Compound & Symmetry & System & Method & Remark & Result \\
\hline
CaRhGa & P4/nmm, #129 & - & DFT-HSE06 & - & bulk modulus 56 GPa \\
RbCuS & I4/mmm, #139 & relaxed from I$\bar{4}$m2 & DFT-r2SCAN & - & formation energy -0.84 eV/atom \\
Lu$_{2}$InGe & Amm2, #38 & - & HSE03+SOC & - & density of states within about 0.2 eV of the Fermi level 0.489 states/eV per atom; mean Fermi velocity 4.853 10⁵ m/s \\
WCo2Ni & P4/mmm & - & r2SCAN-L & - & density of states within about 0.2 eV of the Fermi level 0.558 states/eV per atom; mean Fermi velocity 2.278 10⁵ m/s \\
Ca$_{2}$FeO$_{3}$ & P$\bar{3}$m1, #164 & - & DFT-PBEsol & without LO-TO splitting & highest zone-center phonon 494 cm-1 \\
Sr$_{2}$MnSnO$_{6}$ & I4/m, #87 & +1.2% isotropic strain within the (001) plane & DFT-r2SCAN & - & lowest optical phonon at the zone centre (negative if imaginary) -68.21 cm⁻¹ \\
Cu2PS4 & I-42m & +2.4% biaxial strain in the (001) plane, other dimensions held & DFT-r2SCAN & - & density of states within about 0.2 eV of the Fermi level 0.923 states/eV per atom; energy relative to the unstrained cell 5.913 meV/atom; mean in-plane stress, positive in tension 1.988 GPa \\
CsLiTe & P4/nmm, #129 & - & DFT-r2SCAN & doubtful & electron effective mass 0.73 m_e \\
Rb$_{2}$Li$_{2}$SeTe & P4mm, #99 & - & PET-OMAD-S (machine-learned potential) & - & bulk modulus 20 GPa \\
AgAl$_{3}$As$_{2}$Se$_{2}$ & P$\bar{4}$m2, #115 & - & DFT-PBEsol & - & elastic Debye temperature 282.1 K \\
Pb$_{2}$TiNbO$_{6}$ & P4/mmm, #123 & +1% isotropic strain within the (001) plane & CHGNet 0.3.0 (machine-learned potential) & without LO-TO splitting & highest zone-center phonon 511 cm-1 \\
Y2SnS4 & C2/m & - & DFT-PBEsol & - & hole mass (harmonic mean over directions) 0.651 m_e; shear modulus (Hill average) 24.71 GPa; Young's modulus (Hill average) 63.90 GPa; Poisson's ratio (Hill average) 0.293; longitudinal speed of sound in a polycrystal 4.638 km/s \\
La5ScIn2N2 & I4/mmm & - & DFT (LDA) & - & volume 23.8 Å³/atom \\
Al$_{2}$Cu$_{3}$Ge & R$\bar{3}$m, #166 & - & DFT-r2SCAN & - & resistivity times mean free path, ρλ (along c) 9.922 10⁻¹⁶ Ω m² \\
FrBiCl$_{6}$ & R$\bar{3}$, #148 & - & PET-MAD-S 1.6 (machine-learned potential) & - & lowest optical phonon at the zone centre (negative if imaginary) 50.43 cm⁻¹ \\
Ca4Au4BiSb3 & P-43m & - & DFT-r2SCAN & - & lowest optical phonon at the zone centre (negative if imaginary) 50.53 cm⁻¹ \\
Sr$_{4}$CdS$_{5}$ & I4/mmm, #139 & - & DFT-r2SCAN & without LO-TO splitting & highest zone-center phonon 323 cm-1 \\
Ga3B4P7 & I-4m2 & at 6 GPa & MACE-MPA-0 (machine-learned potential) & - & lowest optical phonon at the zone centre (negative if imaginary) 70.87 cm⁻¹ \\
Zr$_{3}$TiO & Pm$\bar{3}$m, #221 & - & PBEsol+DMFT & - & largest lasting moment of a d shell in the paramagnet 0.259 μB; largest instantaneous moment of a d shell 1.661 μB; mass enhancement of the quasiparticles 1.125 \\
Y$_{3}$Cu$_{3}$SiGe$_{2}$ & P$\bar{6}$2m, #189 & - & r2SCAN+D3(BJ) & - & density of states within about 0.2 eV of the Fermi level 0.117 states/eV per atom \\
Be$_{2}$CdZn$_{3}$Se$_{6}$ & P3m1, #156 & - & DFT-PBEsol & - & hole mass (harmonic mean over directions) 0.462 m_e; shear modulus (Hill average) 28.99 GPa; Young's modulus (Hill average) 75.67 GPa; elastic constant C11 99.93 GPa; elastic constant C12 45.63 GPa \\
Nb$_{4}$Rh$_{4}$Sn$_{3}$Sb & P$\bar{4}$3m, #215 & -1% isotropic strain within the (111) plane & DFT (LDA) & - & density of states within about 0.4 eV of the Fermi level 0.862 states/eV per atom \\
CaTa$_{2}$O$_{6}$ & C2/m, #12 & - & DFT-PBEsol & - & density 6.697 g/cm³; mean distance to the nearest neighbour 1.929 Å; lattice constant b 3.817 Å; lattice constant c 7.236 Å; β of the conventional cell 116.3 °; mean distance from the Ta site to its 5 nearest neighbours 1.974 Å \\
Fe6AlGaGe4 & Immm & - & DFT-r2SCAN & - & mean distance from Al to its 6 nearest neighbours 2.499 Å \\
IrNiCu & P3m1, #156 & at the lattice parameters of CoNiCu & PBEsol+DMFT & - & largest lasting moment of a d shell in the paramagnet 0.208 μB; largest instantaneous moment of a d shell 1.032 μB; mass enhancement of the quasiparticles 1.440 \\
CuHg$_{2}$GaTeS$_{3}$ & P1, #1 & - & DFT-r2SCAN & without LO-TO splitting & highest zone-center phonon 326 cm-1 \\
TiNi$_{2}$ & Cmcm, #63 & ε_[010] = -1%, uniaxial & r2SCAN+rVV10 & doubtful: the average over energy may be far from the value at the Fermi level itself, and can even change the other way & density of states within about 0.2 eV of the Fermi level 0.857 states/eV per atom \\
SnGe$_{6}$C & R3m, #160 & - & DFT-r2SCAN & - & density of states within about 0.2 eV of the Fermi level 0.042 states/eV per atom \\
BaSrF$_{2}$Br$_{2}$ & P4mm, #99 & - & MS1 & - & formation energy -3.22 eV/atom \\
Lu5In & P4/mmm & - & DFT-PBEsol & - & density of states within about 0.2 eV of the Fermi level 1.065 states/eV per atom; shear modulus (Hill average) 34.12 GPa; Young's modulus (Hill average) 84.30 GPa; elastic constant C11 94.85 GPa; elastic constant C12 18.76 GPa; elastic constant C13 43.01 GPa \\
Ag$_{2}$ZnSnS$_{4}$ & I$\bar{4}$, #82 & - & DFT-r2SCAN & - & volume 23.0 Å³/atom \\
Mn$_{2}$IrSn & F$\bar{4}$3m, #216 & - & PBEsol+DMFT & not the ground state & largest lasting moment of a d shell in the paramagnet 3.736 μB; largest instantaneous moment of a d shell 3.863 μB \\